With PET-MAD-S 1.6 (machine-learned potential), we obtain for La3YPSbBi2 in Pm a B$_{0}$ of 50 GPa.
With r2SCAN, we obtain for Sn5SSe2Te2 in R3m a B$_{0}$ of 31 GPa.
With PBEsol, we obtain for monoclinic SnPb$_{4}$Te$_{5}$ in C2/m a B$_{0}$ of 45 GPa.
With SevenNet-l3i5 (machine-learned potential), we obtain for cubic NbTiF$_{6}$ in Fm$\bar{3}$m a B$_{0}$ of 103 GPa.
Calculations on TaNb2P3 in I41md with PBEsol yield a B$_{0}$ of 208 GPa.
With PET-OMAD-S (machine-learned potential), we obtain for hexagonal TiWGe$_{2}$ in P$\bar{6}$m2 a B$_{0}$ of 160 GPa.
Calculations on rhombohedral BAl$_{4}$Sb$_{3}$As$_{2}$ in R3m with SevenNet-0 (machine-learned potential) yield a B$_{0}$ of 57 GPa.
With r2SCAN, we obtain for LaInSe3 in P21/m a B$_{0}$ of 39 GPa.
With BLYP+D3(BJ), we obtain for Al2SeS in P2/m a B$_{0}$ of 42 GPa.
With PET-OMAD-S (machine-learned potential), we obtain for rhombohedral HgMg$_{4}$S$_{2}$Se$_{3}$ in R3m a B$_{0}$ of 50 GPa.
With MACE-MPA-0 (machine-learned potential), we obtain for orthorhombic RhMo$_{3}$Ti$_{4}$ in Pmmm a B$_{0}$ of 153 GPa.
With HSE06, we obtain for Zr2TaIn in P4/mmm a B$_{0}$ of 116 GPa.
Calculations on orthorhombic Pd$_{3}$AuW$_{2}$ in Pmm2 with PET-MAD-S 1.6 (machine-learned potential) yield a B$_{0}$ of 232 GPa.
Calculations on orthorhombic IrTi$_{5}$ in Cmmm with PBEsol yield a B$_{0}$ of 147 GPa.
With BEEF-vdW, we obtain for tetragonal CaSrS$_{6}$ in P$\bar{4}$ a B$_{0}$ of 35 GPa.
With PET-OMat-S (machine-learned potential), we obtain for trigonal MoW$_{2}$SiC$_{4}$ in P3m1 a B$_{0}$ of 221 GPa.
Calculations on MgZnSn2P3Sb in P1 with PBEsol yield a B$_{0}$ of 58 GPa.
Calculations on tetragonal ZnAg$_{2}$Sc$_{3}$ in P4/mmm with r2SCAN yield a B$_{0}$ of 86 GPa.
Calculations on rhombohedral InLaS$_{2}$ in R3m with PBEsol yield a B$_{0}$ of 39 GPa.
Calculations on tetragonal Ga$_{4}$Co$_{3}$Fe in P4/mmm with MACE-MPA-0 (machine-learned potential) yield a B$_{0}$ of 158 GPa.
Calculations on orthorhombic Au$_{5}$Nb in Cmmm with MACE-MPA-0 (machine-learned potential) (remark: doubtful: it relaxed to a cell whose proportions differ from the given one's by over 8%) yield a B$_{0}$ of 144 GPa.
With MACE-MPA-0 (machine-learned potential), we obtain for trigonal Sc$_{2}$O$_{2}$Se in P$\bar{3}$m1 a B$_{0}$ of 125 GPa.
With PET-OMat-S (machine-learned potential), we obtain for tetragonal TiMgCs$_{2}$Te$_{4}$ in I$\bar{4}$2m a B$_{0}$ of 15 GPa.
Calculations on RbAgAlF6 in C2 with PBEsol yield a B$_{0}$ of 31 GPa.